{"formula": "N,N'-dimethylacetamidine adsorbed on α-cristobalite SiO2(101) with 4.9 single silanols per nm²", "case": "coverage 0.61 per nm², reacted: C4H11N2 (with H from the surface, unbound)", "xc": "RPBE-D3//r2SCAN+rVV10", "remark": "the same calculation in r2SCAN+rVV10 missed its lab check; other products may be lower", "reactive adsorption energy from the gas (negative if exothermic) [eV]": -1.26}